Formula	Case	Functional	Remark	Result
Co(0001) (clean surface)	C atom (in C2H6Si; bonded to 3 H and Si; one of 2 alike) of reacted SiMe3Cl (split into C2H6Si (on Co), CH3 (on Co) and Cl (on Co)), coverage 1.19 per nm²	r2SCAN+rVV10	other products may be lower	bonded C–H distance 1.09 Å; bonded C–Si distance 1.89 Å; height above the topmost non-hydrogen atom of the adsorbate-free surface 3.4 Å
gas-phase release of a singly charged fluorine cation from LaF3⁺ to form LaF2	-	ωB97M-V//ωB97X-D3(BJ)	not checked against measurements	dissociation energy at 0 K 12.49 eV
bare Ru(0001) versus methylated amorphous SiO2 (a model of SiOCH), with 2.8 Si-CH3 and 1.4 OH per nm²	initial uptake of bis(ethylcyclopentadienyl)ruthenium after the inhibitor diethyl disulfide (100 Pa; a layer with a one-molecule gap in each cell wherever it stays), precursor at 10 Pa	transition-state theory on rev-vdW-DF2//r2SCAN+rVV10 (no better than guessing on published processes)	this method missed its lab check on sticking probabilities; first steps on ideal surfaces, not a film's selectivity; one patch of a glass that a learned potential made; the slab may have a lower form; this approach missed its lab check on selectivity; uptake on Ru(0001) is rough; uptake on SiOCH may be too high	log10 uptake rate on Ru(0001) minus log10 uptake rate on SiOCH at 250 °C 17.7; log10 uptake rate on Ru(0001) minus log10 uptake rate on SiOCH at 350 °C 14.8
solid W(C10H9)(allyl)(CO)2 (C10H9 has SMILES Cc1cc2cccc[c-]2c1)	molecular crystal, space group P21/c, 4 formula units per primitive cell, hypothetical packing copied from the Mo analogue	rev-vdW-DF2	-	D_calc 2.161 g cm⁻³; length of the crystallographic unique axis 9.171 Å
gaseous C2F5	name: pentafluoroethyl radical	binary-encounter-Bethe (BEB) theory on Hartree-Fock orbitals with an ωB97M-V threshold	-	σ_max (total electron-impact ionization) 7.32 Å²
gaseous CoCp(PH3)⁻	doublet, anion of: (cyclopentadienyl)(phosphine)cobalt	ωB97X-D3(BJ)	-	smallest cobalt–carbon internuclear separation (central atom to ligand) 2.146 Å; longest Co–C distance from the central atom to a ligand 2.377 Å; Co–P distance 2.005 Å; cyclopentadienyl–cobalt–phosphorus angle 160 °
AlCl2 adsorbed on IrAl(110) exposing both Al and Ir atoms	-	RPBE//rev-vdW-DF2	the same calculation in rev-vdW-DF2 missed its lab check	energy of formation from Al(s), HCl(g) and H2(g) -3.40 eV
2-atom Ir cluster on bare W-terminated WC(0001)	lowest form found, unreacted with the surface	GGA-PBEsol	the same calculation in r2SCAN+rVV10 missed its lab check	E_b/n relative to isolated adatoms (positive = attractive) 0.02 eV; energy to remove one atom from the cluster as an isolated adatom 0.03 eV; ΔE per atom relative to bulk metal 0.25 eV; binding energy per atom relative to free atoms (positive = bound) 8.13 eV
HF-covered rutile TiO2(110) (0.9 HF/nm², initially bare)	1.15 nm² cell	r2SCAN+rVV10	sensitive to the slab's thickness	shift of the vacuum level from the unmodified surface, relative to the potential deep in the slab 0.00 eV
amorphous phase of In-Ga-Zn-O with 2:1:2 cation stoichiometry	Ga atom (bonded to 4 O at 1.82 to 1.86 Å), defect-free, quenched sample 2	r2SCAN with semicore states	such values missed their lab check; a learned potential made the glass	⁷¹Ga quadrupolar coupling constant C_Q 13.0 MHz
Al- and Ta-codoped o-HfO2 (Pca2₁), Al at 6.25% and Ta at 6.25% of the cation sublattice	stress-free, one quasi-random Hf28Al2Ta2O64 cell, single domain, axis 1 the long one and 3 along the polarization as counted from fluorite	r²SCAN	not checked against measurements	stiffness coefficient C44 91 GPa; stiffness coefficient C55 74 GPa; stiffness coefficient C66 119 GPa
amorphous In-Ga-Zn oxide (In:Ga:Zn = 1:2:1)	O atom (neighbours Ga at 1.89 Å (which has 4 O), Ga at 1.92 Å (3 O), Ga at 1.98 Å (5 O); 2.08 Å from the defect) at an O vacancy holding one H (charge -1; as H on metal; the missing O was bonded to 3 Ga; nearest metals Ga at 1.4 Å, Zn at 2.0 Å, Ga at 2.3 Å, Zn at 3.0 Å and Ga at 3.2 Å)	r²SCAN	such values missed their lab check; a learned potential made the glass; metals trap two of the electrons, and in HSE06 such forms are almost never as stable as charge +1	¹⁷O NMR quadrupolar coupling parameter C_Q 5.38 MHz; EFG asymmetry parameter η 0.52
gas-phase dissociative electron attachment e⁻ + BCl(NEtMe) → BCl + NEtMe⁻	-	PBE0-D3(BJ)//ωB97X-D3(BJ)	not checked against measurements	0 K thermochemical limit for the reaction 3.37 eV
second intermediate in the aqueous cleavage of the Ge-O bond of GeH(GeH3)2-OH (a cluster model of germanium) by F⁻	3 further explicit waters, etchant at 1 mol/L, associative path; at this point: adduct	B3LYP-D4/C-PCM	-	Ge–O(leaving group) distance 2.373 Å; new-bond length d(Ge–F) 1.912 Å; ∠(new bond, bond to LG) 176 °
free-standing ZrO2 slab (parent phase: non-polar orthorhombic Pbcn, orientation: (101), cation layers: 5)	indexed on a 5.0 × 5.6 × 5.2 Å cell, bare	one-shot HSE06 on r2SCAN+rVV10 orbitals and geometries	not checked against measurements; the Pbcn crystal isn't quite a minimum; the film left that phase as it relaxed, and what it became depends on the search; the k-mesh can miss a band edge	ionization energy of the surface with the higher vacuum level 7.74 eV; IP (surface with the lower vacuum level) 6.80 eV; χ (face with higher E_vac) 2.71 eV; electron affinity χ at the face with the lower vacuum level 1.77 eV; computed band gap (counting any surface states) 5.03 eV
clean strained-Si (001) surface (2×1, +1.5% in-plane strain)	reaction Te (adatom) + Si (top layer) → Te (top layer) + Si (adatom) (an adatom's exchange into the top layer), 2.44 nm² cell	transition-state theory on r2SCAN+rVV10	not checked against measurements; a bare dimer is flat rather than buckled in some state; a lower path may exist; a structure isn't fully relaxed; on this stretched face a flat dimer may be lower	lg(k/s⁻¹) at 400 °C -4.6; lg(k/s⁻¹) at 600 °C -0.5; lg(k/s⁻¹) at 800 °C 2.1; lg(k/s⁻¹) at 1000 °C 3.9